Calculated properties

Hf5MnAs4 (C2/m) by PBEsol (remark: doubtful: the cell and its end members may not have kept one structure) -> excess enthalpy over a mechanical mixture of C2/m Mn3As2 and C2/m Hf3As2 -85.49 meV per atom